r2SCAN+rVV10 gives a wurtzite-type AlN(0001) capacitor with V-terminated VN(111) electrodes at zero bias (8 cation planes thick, rock-salt VN strained to fit the film, abrupt single-domain model, planes counted from the interface that the polarization points away from) (remark: not checked against measurements; the electrode is strained by up to 5.6%; an electrode reconstructed) an out-of-plane polar cation-anion offset in cation plane 1 of 0.63 Å, an out-of-plane polar cation-anion offset in cation plane 2 of 0.61 Å, an out-of-plane polar cation-anion offset in cation plane 3 of 0.61 Å, an out-of-plane polar cation-anion offset in cation plane 4 of 0.60 Å, an out-of-plane polar cation-anion offset in cation plane 5 of 0.61 Å and an out-of-plane polar cation-anion offset in cation plane 6 of 0.61 Å. r2SCAN on r2SCAN+rVV10 geometries predicts that the reaction As-Se + H2O → As-OH + H-Se of one molecule with one As-Se bond in amorphous phase of As₂Se₃ (at one 2.52 Å bond picked for a low transition state, with the attacked As bonded to 3 Se, and the leaving Se to 2 As at an angle of 87° to the bond) (remark: barely checked against measurements; a learned potential made the glass; probably about 0.2 eV too low, to judge by coupled cluster on molecules) has an activation barrier (from the molecule's lowest state beside the bond) of 0.64 eV. HSE06 ΔSCF on r2SCAN geometries predicts that an O atom (of a hydroxyl; neighbours Zn at 1.96 Å (which has 5 O), Zn at 2.11 Å (5 O), In at 2.26 Å (5 O); H at 0.974 Å; 0.97 Å from the defect) at interstitial H (charge +1; as a hydroxyl; nearest metals Zn at 2.3 Å, Zn at 2.4 Å, In at 2.5 Å, Ga at 2.7 Å and Ga at 3.4 Å) in low-density amorphous InGaZnO₄ (5.53 g/cm³) (remark: a learned potential made the glass; without the cell's charged background, about 0.2 eV higher per unit of positive charge) has a core-level O 1s binding-energy shift (relative to its element's mean in the defect-free film) of 1.61 eV. RPBE at r2SCAN's lattice predicts that the gallium–oxygen complex (Ga_{In}–Oᵢ) in bixbyite indium(III) oxide (space group Ia-3) (charge +2, C1 symmetry, local vibrational mode: the highest of 2) (remark: its lab check passed, but had no case like this) has a harmonic wavenumber of 854 cm-1. harmonic transition-state theory on r2SCAN+rVV10//rev-vdW-DF2 gives the reaction CHNH2* → CNH2* + H* on Co(0001) (remark: the same calculation in rev-vdW-DF2 missed its lab check on barriers; the program warned about an electronic state) a log10 of the forward rate constant in s⁻¹ (200 °C) of 12.1, a log10 of the forward rate constant in s⁻¹ (300 °C) of 12.4, a log10 of the forward rate constant in s⁻¹ (400 °C) of 12.7 and a log10 of the backward rate constant in s⁻¹ (300 °C, per site at unit coverages) of 6.7. r2SCAN+rVV10 predicts that SiH2(NHtBu)2 adsorbed on hydroxylated bixbyite Y2O3(111), with 3.1 bridging OH per nm² (coverage 0.52 per nm², intact) (remark: not checked against measurements) has an adsorption energy (negative if bound) of -2.14 eV. RPBE//rev-vdW-DF2 gives CH₃NC(CH₂)NCH₂* decomposition to CH₃NCCH₂* + CH₂N* on an Si-terminated MnP-type RhSi(011) slab with axes labelled so that b < a < c (remark: not checked against measurements) a reaction energy (each species adsorbed separately) of -0.46 eV. r2SCAN+rVV10 predicts that a 180° wall with an (010) wall plane in the polar o-phase (Pca2_1) of Hf₀.₈₇₅Zr₀.₁₂₅O₂ (with the tetragonal pattern reversed and the polar layers in register, which is locally Pbca, one random arrangement of 168 sites) (remark: not checked against measurements) has a wall energy of -39 mJ/m² and a mean barrier for the wall to move one step, held flat (with oxygen crossing the cation plane) of 253 mJ/m². HSE06 gives an iron interstitial (Feᵢ) in baddeleyite-type hafnia a distance from the Fe atom to its nearest neighbour, O (charge -2) of 1.98 Å. r2SCAN+rVV10 predicts that the reaction MoO2Cl2 → MoOCl2* + O* at a full inhibitor layer of butanal (bound by butanal → C4H7O* + ½ H2; 5.9 per nm²), less one molecule per cell, on clean Mo(110) (1.54 nm² cell) (remark: not checked against measurements; the inhibitors move aside, over an unknown barrier) has a reaction energy (from the separated reactants to the adsorbed products) of -3.26 eV. rev-vdW-DF2 with HSE06 band edges gives a boron substitutional on selenium (B_{Se}) in cristobalite-like germanium diselenide (space group I-42d) (with the pure elements as reservoirs) (remark: not checked against measurements) a formation energy with Fermi level in mid gap of 2.48 eV and a most stable charge with Fermi level in mid gap of -1 e. RPBE//r2SCAN+rVV10 gives the etch step (*Si)(*SiH)2SiH + HF(g) → (*Si)(*SiH)2SiF + H2(g) (HF replacing H) on slab of Si(110) whose top-layer atoms are each capped with one H (1.25 nm² cell) (remark: not checked against measurements) an adsorption energy before reaction (negative if bound) of -0.01 eV, a reaction energy (from the separated reactants to the separated products) of -0.85 eV, a reaction energy (from the separated reactants to the adsorbed products, before desorption) of -0.83 eV and a desorption energy of the gaseous product of -0.02 eV. RPBE gives Ir4 cluster adsorbed on the bare TiN(111) surface with Ti termination (unreacted with the surface) (remark: the same calculation in r2SCAN+rVV10 missed its lab check; a larger cell may hold a lower, longer shape; the program warned about an electronic state; the slab's magnetism may be an artefact) an energy of the heaped or upright form less the flat-lying form of 3.39 eV. ωB97M-V//ωB97X-D3(BJ) predicts that the gas-phase ion-pair formation e⁻ + CF3CN → CF2CN⁺ + F⁻ + e⁻ (parent molecule: trifluoroacetonitrile) (remark: not checked against measurements) has a thermochemical threshold energy at 0 K of 11.13 eV. ωB97M-V/SMD//B3LYP-D4 predicts that the aqueous-phase attack of the OH⁻ ion that cleaves the Si–N bond of Si(NHSiH₃)(NH₂)₂-NHSiH₃ (a cluster representing silicon nitride) (3 further explicit waters, etchant at 1 mol/L, associative path) (remark: this method missed its lab check) has an electronic energy of the product complex relative to the separated reactants of -90.2 kJ/mol. r2SCAN+rVV10 predicts that one He atom in porous OSG (SiCOH) with CH3/Si = 2/3 (Si₂₇C₁₈O₄₅H₅₄ cell) (at one cell's bottleneck, centred 2.95 Å from the nearest atom of the undisturbed glass, closest contact He to H 2.98 Å) (remark: the glass is a bond-switching model; the top is approximate, as no saddle converged) has a length of the hop over the barrier of 4.4 Å, a largest net move of an atom of the glass in the hop over the barrier of 0.0 Å, a barrier of that single hop from its shallower side (at coarser settings) of 0.00 eV and a barrier of that single hop from its deeper side (at coarser settings) of 0.01 eV. HSE06+rVV10 on r2SCAN+rVV10 geometries predicts that one Sb atom on suspended single-layer 1H-WSe₂ with two vertically aligned Se vacancies, one per face (where it lands, in a periodic sheet of 79 atoms) has a highest filled level relative to the vacuum (on the atom's side) of -5.43 eV and a lowest empty level relative to the vacuum (on the atom's side) of -4.87 eV. HSE06 predicts that a vacancy of Zn in wurtzite ZnO (space group P63mc) (charge +1, spin 3/2, about C3v symmetry, nucleus: Zn with 4 O at 1.94 to 2.01 Å, 2.01 Å from the atom with the most spin, mean of 3 alike) (remark: the isotropic part lacks core polarization) has a principal ⁶⁷Zn hyperfine value (smallest in size) of -4.86 MHz, a principal ⁶⁷Zn hyperfine value (middle in size) of -7.09 MHz and a principal ⁶⁷Zn hyperfine value (largest in size) of -7.22 MHz. a collision-limit estimate on ωB97M-V//PBE0-D3(BJ) predicts that the gas-phase reaction SeMe(OSiMe3) → SeMe + OSiMe3 (remark: not checked against measurements) has a log10 of an upper bound on the high-pressure rate constant in s⁻¹ (200 °C) of -11.1, a log10 of an upper bound on the high-pressure rate constant in s⁻¹ (300 °C) of -5.9 and a log10 of an upper bound on the high-pressure rate constant in s⁻¹ (400 °C) of -2.2. r2SCAN with HSE06 band edges gives a fluorine interstitial (Fᵢ) in ordered Hf₀.₅Zr₀.₅O₂ (space group P2₁) (an ordered alloy, with the pure elements as reservoirs) (remark: a lower state may be missing; not checked against measurements) a formation energy with Fermi level in mid gap of -1.65 eV and a most stable charge with Fermi level in mid gap of -1 e. r2SCAN+rVV10//rev-vdW-DF2 gives CH3CHNCH3 adsorbed on Ni/Si-terminated NiSi(111) (remark: the same calculation in rev-vdW-DF2 missed its lab check on binding energies) a harmonic free energy of adsorption at 10 Pa (200 °C) of -1.07 eV, a harmonic free energy of adsorption at 10 Pa (300 °C) of -0.77 eV and a harmonic free energy of adsorption at 10 Pa (400 °C) of -0.49 eV. binary-encounter-Bethe (BEB) theory on Hartree-Fock orbitals with an ωB97M-V threshold gives gaseous SiCl(NH2)2 (name: diamidochlorosilicon) (remark: not checked against measurements) a peak total electron-impact ionization cross section of 11.2 Å² and an electron energy at the peak of the ionization cross section of 72 eV. CCSD(T)//ωB97X-D3(BJ) gives the gas-phase dissociative electron attachment e⁻ + MoO2I2 → MoO2I⁻ + I (remark: not checked against measurements; some of this molecule's thresholds have a large triples correction) a thermochemical threshold energy at 0 K of 0.27 eV. RPBE ΔSCF on r2SCAN+rVV10 geometries predicts that a C atom (in C10H10Co2O4; bonded to H, C and Co, and to Ir of the surface) of reacted dicobalt hexacarbonyl tert-butylacetylene (split into C10H10Co2O4 (on Ir), CO (on Ir and O) and CO2 (with O from the slab, with no bond to the surface)) on O-covered Ir(111) (0.25 ML, fcc sites, 2×2) (coverage 0.98 per nm²) (remark: its lab check passed, but had no case like this; other products may be lower) has a core-level C 1s binding energy (from the Fermi level, calibrated to one measured line) of 283.13 eV. RPBE//rev-vdW-DF2 predicts that Mo(HN(CH3)2)(N(CH3)2)2N adsorbed on Mo/N-terminated β-Mo2N(001) (remark: the same calculation in rev-vdW-DF2 missed its lab check) has a formation energy (against Mo(s), CH4(g), NH3(g) and H2(g)) of 6.39 eV. r2SCAN on r2SCAN+rVV10 geometries gives a P atom (bonded to 2 Ru and 2 Al of the surface) of reacted PCl3 (split into P (on Al and Ru) and 3 × Cl (on Al and Ru)) on clean RuAl(110) surface (coverage 1.00 per nm²) (remark: other products may be lower) a Bader charge of P (ground state) of -0.34 e, a Bader charge of P (with the core hole, counting its charge) of -0.64 e and an adsorbate's gain of Bader electrons with the core hole (which overstates the charge transfer) of 1.30. rev-vdW-DF2 gives BH₃ on 1 ML fcc-site H preadsorbed on Ru(0001) (coverage 0.99 per nm², intact) (remark: not checked against measurements; counts from the monomer, though the vapour can be largely dimers; a bond of the surface opens) an adsorption energy (negative if bound) of -1.49 eV. RPBE predicts that InP (indium(III) phosphide) (space group F-43m) (in tension along [110], other stresses relaxed) has a true tensile stress (at 15% tensile strain) of 8.27 GPa, a true tensile stress (at 17.5% tensile strain) of 8.93 GPa, a true tensile stress (at 20% tensile strain) of 9.43 GPa, a true tensile stress (at 22.5% tensile strain) of 9.78 GPa, a true tensile stress (at 25% tensile strain) of 9.95 GPa and a true tensile stress (at 27.5% tensile strain) of 9.95 GPa. PBE0-D3(BJ)//ωB97X-D3(BJ) gives the gas-phase dissociative ionization e⁻ + SnMe3(CH2Ph) → SnMe2(CH2Ph) + CH3⁺ + 2 e⁻ (remark: not checked against measurements) a thermochemical threshold energy at 0 K of 12.82 eV. RPBE on r2SCAN+rVV10 geometries gives one Ag atom on free-standing monolayer 1H-MoS2 with a vacancy of one Mo and three of its S neighbours (cut from the upper face) (remark: not checked against measurements; leaving the opening costs more) a barrier to pass through the sheet from where it lands (from above) of 0.44 eV and a barrier to pass through the sheet from where it lands (from below) of 0.38 eV. scalar-relativistic PBE0 predicts that the isolated neutral K–Au diatomic system (lowest electronic state found, classical scattering by the repulsive part of the potential, by centre-of-mass energy) (remark: not checked against measurements) has a momentum-transfer cross section (at 100 eV) of 4.41 Å², a momentum-transfer cross section (at 300 eV) of 2.75 Å², a momentum-transfer cross section (at 1000 eV) of 1.52 Å² and a momentum-transfer cross section (at 3000 eV) of 0.793 Å². ωB97M-V//PBE0-D3(BJ) gives the gas-phase reaction Sn(tBu)(NMe2)3 → SnH(NMe2)3 + Me2C=CH2 (remark: not checked against measurements) an activation enthalpy at 298 K (one step) of 306.7 kJ/mol, a Gibbs energy of activation at 298 K and 1 bar (one step) of 307 kJ/mol, a Gibbs energy of activation at 500 K and 1 bar (one step) of 307 kJ/mol and a Gibbs energy of activation at 700 K and 1 bar (one step) of 306 kJ/mol.